{"compound": "GaAs (gallium(III) arsenide)", "space_group": "F4̄3m", "system": "interstitial F at the core of the 90° Shockley partial dislocation with As core atoms, Burgers vector 1/6⟨112⟩, line along ⟨110⟩, glide plane (111), core structure: glide set, with the double-period reconstruction, one defect per 16.0 Å of line", "method": "r2SCAN", "nearest-neighbor distance of F at the dislocation core, charge state -1 [angstrom]": 1.99, "Löwdin charge on F at the dislocation core in charge state -1 [e]": -0.51, "distance of the lowest-energy site from the dislocation core centre, charge state -1 [angstrom]": 1.8, "percentage excess in Voronoi volume, in the pristine core, at its preferred site in charge state -1 [%]": 4.4}